Simulation summary

Calculations on the Br-loss channel forming WBr5⁻ in DEA to gaseous WBr6 with ωB97M-V//ωB97X-D3(BJ) (remark: not checked against measurements; far from the other functionals) yield a thermochemical threshold E_th(0 K) of -2.77 eV.